| compound | space group | case | method | remark | result |
|---|---|---|---|---|---|
| wurtzite GaN | P6_3mc, no. 186 | interstitial H adjacent to interstitial F, spin-polarized, total moment 0 μB at charge state +2 and 1 μB at charge state +1 | HISS | the same atoms are lower as another defect; it has rearranged away from the named sites | mass-weighted displacement ΔQ between the charge states (+2/+1) 7.78 amu^½ Å; largest displacement of an atom between the charge states (+2/+1) 1.01 Å |
| LaF3(0001) slab | - | reaction La(OiPr)2* + F* + iPrOH(g) → La(OiPr)3* + HF(g) at a top La atom (originally bonded to 9 F), periodic surface cell, 1.33 nm² in area | rev-vdW-DF2//r²SCAN+rVV10 | not checked against measurements | reaction energy of the ligand's uptake 0.46 eV |
| monoclinic HfO2 | P2_1/c, no. 14 | substitutional Y impurity at the Hf site adjacent to a substitutional In impurity at the Hf site, charge -1, spin 1/2, about C1 symmetry, nucleus: Y with 7 O at 2.17 to 2.34 Å, part of the defect, 4.3 Å from the atom with the most spin | PBEsol on HSE06 geometries | this charge is never the stable one; the isotropic part lacks core polarization | isotropic ⁸⁹Y hyperfine coupling a -1.49 MHz; axial ⁸⁹Y hyperfine coupling b (A∥ = a + 2b) -0.83 MHz |
| TiN | Fm-3m | Ir migration by the vacancy mechanism, on N's site, paired with a vacancy of N | PBEsol on r²SCAN geometries | the same calculation in r2SCAN missed its lab check | activation energy of diffusion at a fixed vacancy concentration 3.07 eV |
| gas-phase ligand-exchange reaction SiH2I2 + SiF4 → SiHFI2 + SiHF3 | - | - | transition-state theory with Eckart tunneling on PBE0-D3(BJ)//ωB97X-D3(BJ) | not checked against measurements | log10 of the rate constant in cm³ molecule⁻¹ s⁻¹ (100 °C, high-pressure limit) -37.7; log10 of the rate constant in cm³ molecule⁻¹ s⁻¹ (200 °C, high-pressure limit) -32.8; log10 of the rate constant in cm³ molecule⁻¹ s⁻¹ (300 °C, high-pressure limit) -29.6; log10 of the rate constant in cm³ molecule⁻¹ s⁻¹ (400 °C, high-pressure limit) -27.3 |
| (10-10) surface of AlN with one OH group bonded to each outermost aluminum and one hydrogen atom to each outermost nitrogen | - | band of the C-H stretch of CH3 bonded to N (the highest in wavenumber of 3 such; one mode per cell) at the reacting site after the step O-H* + Hf(NMe2)4 → O-Hf(NMe2)3* + HNMe2, computational cell 0.9 nm² in area | r²SCAN+rVV10 | the product may have lower forms | mean length of the stretching bonds 1.094 Å |
| hexagonal tantalum nitride (TaN) | P-62m, no. 189 | Cu diffusion by exchange with a vacancy, substituting for Ta, as a complex with a vacant Ta site | DFT-r2SCAN | not checked against measurements; activation energies built on it missed their lab check | migration barrier (along [001]) 3.59 eV; upper bound on the migration barrier (within the (001) plane) 4.01 eV; upper bound on the migration barrier (in all three dimensions) 4.44 eV; top of the highest hop in which the guest moves (above the lowest guest-vacancy pair) 0.67 eV |
| amorphous indium-gallium oxide (1:5 In:Ga) | - | O atom (bonded to 4 Ga; 3.96 Å from the defect) at interstitial H (charge +1; as a hydroxyl; nearest metals Ga at 2.3 Å, Ga at 2.5 Å, Ga at 2.6 Å, Ga at 2.7 Å and Ga at 2.9 Å) | DFT-r2SCAN | such values missed their lab check; a learned potential made the glass | quadrupole coupling C_Q of ¹⁷O -2.32 MHz; field-gradient asymmetry η 0.83 |
| HfZrO4 | Pc | Ag on Hf's site, polar orthorhombic phase, Hf and Zr in alternate (001) planes, charge 0, spin 1/2, about C1 symmetry, nucleus: Zr with 7 O at 2.02 to 2.27 Å, 2.1 Å from the atom with the most spin | DFT-HSE06 | not checked against measurements; the sign means little, as η is near 1 | quadrupole coupling eQVzz/h of ⁹¹Zr -29.1 MHz; field-gradient asymmetry η 0.90 |
| layered hexagonal (held flat) AlN with Li on 8.33% of the cation sites and P on 8.33% of the cation sites | - | stress-free, one quasi-random Al40Li4P4N48 cell | r²SCAN+rVV10 | - | volume per cation site 19.21 Å³; c/a ratio 1.251 |
| Si(OH)2F–OSi(OH)3 + H2O (aqueous Si–O cleavage, SiO2 cluster model) | - | with 1 more explicit water, in pure H2O, adduct-forming associative path | PBE0-D3(BJ)/SMD//B3LYP-D4 | this method missed its lab check | Gibbs energy barrier at 25 °C (largest rise from the reactants or any minimum reached first) 75.9 kJ/mol; log10 of the Eyring rate per bond in s⁻¹ (25 °C, in pure water) -0.5 |
| Ni(CH2CHCH2)Cp adsorbed on Al-terminated Ni2Al3(10-11) | - | - | rev-vdW-DF2 | - | zero-point energy change on adsorption -0.05 eV; net Bader charge on the adsorbate -1.18 e; work function change on adsorption (one adsorbate per 1.21 nm²) 0.20 eV; highest harmonic wavenumber of the adsorbate 3154 cm-1 |
| Si(100)-(2×1) passivated with one F per dimer atom (two per dimer) | - | etch step (*Ge)2SiF2 + F(g) → (*Ge)SiF3 + *Ge• (F• breaking the Si-Ge back bond, from the Si side; once the site has reacted with 1 F2; Ge in place of three of the site's Si neighbours), periodic surface cell, 1.18 nm² in area | r²SCAN+rVV10 | this method missed its lab check on barriers; no saddle was found; semilocal DFT tends to lower or remove radicals' barriers; the path was followed in a higher electronic state | activation barrier (from the start of the path) 0.00 eV |
| beta-Ga2O3 | - | substitutional Zn impurity at the Ga site adjacent to a substitutional Ca impurity at the Ga site, charge -1, spin 1/2, on the Ga site with 4 O at a mean 1.84 Å and the Ga site with 6 O at a mean 2.00 Å, about C1 symmetry, nucleus: Ga with 4 O at 1.83 to 1.87 Å, 3.43 Å from the atom with the most spin | DFT-HSE06 | the isotropic part lacks core polarization | isotropic ⁶⁹Ga hyperfine coupling a -15.0 MHz; axial ⁶⁹Ga hyperfine coupling b (A∥ = a + 2b) 0.34 MHz |
| cubic zirconium nitride (ZrN) | Fm-3m, no. 225 | randomly placed Ti atoms on Zr sites, 24% of Zr sites, equivalent to 12.0 per 100 total lattice sites, no thermal vibrations, isotropic average | LDA + Kubo-Greenwood on PBEsol geometries | - | residual resistivity 4.7 μΩ cm; residual resistivity per defect concentration 0.39 μΩ cm per % of sites |
| Si-site N complexed with H in the vicinity of the Si(001)–HfO2 interface | - | top interface HfO2/Si(001), no. 1, 1.8 Å on the Si side | HISS | one site in one model; includes a wider rearrangement of the stack; its depth differs with its charge; not checked against measurements | binding energy (positive if bound) relative to a free H atom (charge 0 before and after) 5.20 eV; binding energy (positive if bound) relative to a free H atom (Fermi level at the VBM of Si) 4.43 eV; binding energy (positive if bound) relative to a free H atom (Fermi level at mid-gap of Si) 3.73 eV; binding energy (positive if bound) relative to a free H atom (Fermi level at the CBM of Si) 3.02 eV |